Q: What does rev-vdW-DF2 give for the bond-breaking step HCOOH* → HCOO* + hydrogen adatom on iridium (111) with a preadsorbed CO density of 3.9 nm⁻² (lateral cell area: 1.03 nm²)?
A: The O–H distance in the transition state, breaking bond is 1.49 angstrom, the absolute value of the transition-state imaginary frequency, frozen slab is 437 cm^-1, the net charge on the adsorbate at the saddle point (Bader partitioning) is -0.29 e and the E_ZPE(TS) − E_ZPE(IS) is -0.18 eV.